LAK on r²SCAN geometries run on amorphous InGaZnO4 generated with a cooling rate of 3 K/ps, In atom (bonded to 6 O; 3.97 Å from the defect) at an O vacancy (charge 0; the missing O was bonded to 1 In, 1 Ga and 2 Zn; nearest metals Ga at 1.5 Å, Zn at 1.5 Å, In at 2.2 Å, Zn at 2.5 Å and Zn at 3.6 Å) (remark: such values missed their lab check, which had only other elements; a learned potential made the glass) finished: QCC C_Q for In-115 = -294 MHz
DFT (r2SCAN) run on amorphous phase of In-Ga-Zn-O with 4:1:1 cation stoichiometry, In atom (bonded to 5 O; to 6 O without the defect; 2.56 Å from the defect) at an O vacancy holding one H (charge +1; as H on metal; the missing O was bonded to 2 In, 1 Ga and 1 Zn; nearest metals Ga at 2.0 Å, Zn at 2.2 Å, In at 2.4 Å, In at 2.6 Å and In at 2.8 Å) (remark: such values missed their lab check, which had only other elements; a learned potential made the glass) finished: QCC C_Q for In-115 = 189 MHz, quadrupolar asymmetry = 0.49